Formula; Symmetry; Case; Theory; Remark; Result
Al7 Co1 Cu2 Ni3 Pt1; Amm2, orthorhombic; -; LDA; doubtful: the smearing may have much effect on the result; magnetic moment 0.00 μ_B/atom
Br1 H1 I1 Y1; R3m, rhombohedral; two-dimensional crystal, 3 ML; HSE06+D3; -; energy of cleavage 0.18 J/m²
Ti-Co compound TiCo8; I4/mmm, tetragonal; -; SevenNet-0 (machine-learned potential); -; bulk modulus K 140 GPa
Sr-Cu-Pd compound Sr4CuPd3; Pm, monoclinic; -; LDA; doubtful: it includes the strain energy of another functional's geometry; formation energy from the elements -0.40 eV per atom
barium ruthenium nitride (Ba3RuN3); P6_3/m, hexagonal; -; HSE06; -; DOS within ~0.4 eV of EF 0.614 states/eV per atom
tantalum zinc nitride (Ta3Zn2N); P4_132, cubic; (001) face, t_film = 3.5 Å; r2SCAN; -; theoretical Eg 0.00 eV
Cd2ZnSSe2; Cmc21; (110) surface, 12.4 Å film; PBEsol; -; ionization potential 5.54 eV
PdAu2In; I-4m2; (100) surface, 10.3 Å film; WC; doubtful: it includes the strain energy of another functional's geometry; surface energy per unit area 1.18 J/m²
YMo6Se8; R-3; -; r2SCAN+rVV10; -; DOS within ~0.4 eV of EF 0.315 states/eV per atom
cesium zinc arsenide (CsZnAs); C2/m, monoclinic; -; r2SCAN+SOC; -; theoretical Eg 1.32 eV
KCdAs; P4/nmm; (100) surface, 4.5 Å film; HSE06; -; theoretical smallest valence-to-conduction band gap at the same k-point 0.940 eV
Ba8Pt3Pd2; C2/m; (110) surface, 22.9 Å film; r2SCAN+rVV10+SOC; -; DOS within ~0.2 eV of EF 0.502 states/eV per atom